(101)-oriented KRh2P2 surface in I4/mmm, No. 139, 7.4 Å film
functional: r2SCAN+SOC
work function: 4.46 eV

In5Ga2As2Sb5 in R3m, No. 160, neutral Vac_Sb center (site 2 of 5), 42-atom cell
functional: r2SCAN+D3(BJ)-ATM
density of states within about 0.4 eV of the Fermi level: 0.205 states/eV per atom

(11-20)-oriented KMg2Cd2As3 surface in R-3m, No. 166, 6.6 Å film
functional: r²SCAN
surface energy: 0.57 J/m2

ReGe11N12O6 in P1, No. 1
functional: PBE0
theoretical gap between filled and empty levels: 2.494 eV
largest spin moment on one atom: 0.456 μB

MgTi2C in R-3m, No. 166, Si_C center, 1 in 7
functional: BLYP
remark: doubtful: it includes the strain energy of another functional's geometry
substitution energy: 2.79 eV

Ge3As2P in C2/m, No. 12, nanosheet, 1 layer
functional: r2SCAN+D3(BJ)
ionization potential: 5.66 eV

Al (aluminium) in R-3m, No. 166, (10-11) surface plane, 12.2 Å film
functional: MEAM (force field)
surface energy: 0.63 J/m2
experimental value: Al (fcc, Fm-3m): mean surface energy = 1.14 J/m²

PtAuAg2 in Pmm2, neutral Ag vacancy (next to 6 Ag, 2 Au and 4 Pt), 32-atom cell
functional: HSE06
density of states within about 0.4 eV of the Fermi level: 0.272 states/eV per atom

IrNi7GeSi7 in Pm, No. 6
functional: PBEsol
density of states within about 0.4 eV of the Fermi level: 0.275 states/eV per atom

FeCo2Ni4 in R3m, No. 160
functional: PBEsol+DMFT
theoretical band gap: 0.00 eV

Pd2Ni in Immm, No. 71
functional: MEAM (force field)
remark: without LO-TO splitting
highest zone-center phonon: 201 cm-1

Ba3Mg2Zn in P4/mmm, (101) surface, 11.7 Å film
functional: PBEsol
work function: 2.65 eV